Simulation summary

Within HISS, neutral Pt(Ta) in TaRuPtPd (Pmmm) (32-atom cell) is found to have an electronic DOS in a window of about ±0.4 eV centered on the Fermi energy of 0.529 states/eV per atom.